DFT results

An O atom (in C4H10AlO; bonded to C and Al; accepting 3 H bonds from N) of the adsorbed product of the step N-H* + AlMe2(OiPr) → N-AlMe(OiPr)* + CH4 on β-Si₃N₄(0001) surface with 6.0 NH₂ and 6.0 NH groups per nm² (coverage 0.67 per nm²) was studied in PBEsol ΔSCF on r²SCAN+rVV10 geometries (remark: its lab check passed, but had no case like this; the product may have lower forms), where its O 1s core-level binding energy (CLBE, from the surface's pre-adsorption vacuum level, aligned to one measured peak) equals 534.89 eV.